Calculated properties

crystal  symmetry  method  result  experiment
I3Se  C2/m  r²SCAN+rVV10  mh* along b 0.19 m₀; effective mass of holes at 11° to the c-axis 0.94 m₀; hole effective mass at 11° from the a* axis 7.4 m₀  -
TlBiVCl6  P-31c  r²SCAN+U+rVV10  hole effective mass mh* in the (001) plane 21 m₀; hole effective mass along the c axis 8.0 m₀  -
Ag2Br3Li  Cc  r²SCAN+rVV10  hole effective mass along the c axis 1.4 m₀; mh* along b 2.3 m₀; effective hole mass mh along the reciprocal axis a* 2.6 m₀  -
AsNa  P21/c  r2SCAN  effective mass of holes at 2° to the c-axis 0.96 m₀; mh* along b 1.9 m₀; hole effective mass at 2° from the a* axis 3.1 m₀  -
I6In2MnPb  R3  r²SCAN+U+rVV10  hole effective mass mh* in the (001) plane 4.3 m₀; hole effective mass along the c axis 3.6 m₀  -
BeBr4LiRb  P21/m  r²SCAN+rVV10  mh* along b 0.51 m₀; hole eff. mass (a direction) 6.7 m₀  -
wurtzite OZn  -  r2SCAN  hole effective mass mh* in the (001) plane 1.6 m₀; hole effective mass along the c axis 2.7 m₀  hole mass 0.59 m_e (wurtzite, in the basal plane, B valence band), hole mass 0.59 m_e (wurtzite, along c, A valence band)
α-metaboric acid (B3H3O6)  -  r²SCAN+rVV10  hole eff. mass (a direction) 1.5 m₀; mh* along b 10 m₀; hole effective mass along the c axis 24 m₀  -
BiF3N  C2/c  r2SCAN  hole mass 11° off the a-axis 2.5 m₀; mh* (11° from c*) 3.9 m₀; mh* along b 6.6 m₀  -
HN2NaO6  C2/c  r2SCAN  effective mass of holes at 9° to the c-axis 9.8 m₀; hole effective mass at 9° from the a* axis 20 m₀; mh* along b 33 m₀  -
Br3CdRb  Pnma  r²SCAN+rVV10  hole eff. mass (a direction) 1.5 m₀; mh* along b 2.1 m₀; hole effective mass along the c axis 14 m₀  -
C19H15N3O  P-1  r²SCAN+rVV10  mh* (16° from c*) 6.1 m₀; hole mass 13° off the a-axis 38 m₀  -
S4TeZr  Pmn21  r²SCAN+rVV10  mh* along b 0.26 m₀; hole eff. mass (a direction) 1.2 m₀; hole effective mass along the c axis 6.0 m₀  -
BF6InSr  P1  r²SCAN+rVV10  hole eff. mass (a direction) 1.6 m₀; hole effective mass at 11° from the normal to the ac plane 15 m₀; effective mass of holes at 19° to the c-axis 41 m₀  -
AgF5Rb2  P4/mmm  r2SCAN  hole effective mass mh* in the (001) plane 47 m₀  -
C5H5AgO4  P21  r²SCAN+rVV10  mh* along b 1.6 m₀  -
Fe2O(SO4)2  C2/m  r²SCAN+U  effective mass of holes at 16° to the c-axis 7.3 m₀; mh* along b 8.0 m₀; hole effective mass at 16° from the a* axis 21 m₀  -
KOSbSe  Cc  r²SCAN+rVV10  hole effective mass along the c axis 0.49 m₀; mh* along b 2.1 m₀; effective hole mass mh along the reciprocal axis a* 3.8 m₀  -
Br8Fe2Nb  C2/m  r²SCAN+U+rVV10  hole effective mass along the c axis 4.2 m₀  -
Cl6Na2Os  R-3  r²SCAN+rVV10  hole effective mass mh* in the (001) plane 10 m₀; hole effective mass along the c axis 11 m₀  -
Na2YNpO6  P21/c  r2SCAN  effective mass of holes at 15° to the c-axis 2.4 m₀; hole effective mass at 15° from the a* axis 6.1 m₀; mh* along b 6.3 m₀  -
C12H17N3O2S  Pc  r²SCAN+rVV10  hole mass mh at 19 degrees from [10−1] 5.5 m₀; hole mass mh at 10 degrees from [101] 12 m₀  -
TiV3Sb2(PO4)6  P1  r²SCAN+U  hole mass mh at 14 degrees from [10−1] 34 m₀  -
BaYCo4O7  Cc  r²SCAN+U  hole effective mass at 7° from the a* axis 2.2 m₀; effective mass of holes at 7° to the c-axis 7.5 m₀; mh* along b 21 m₀  -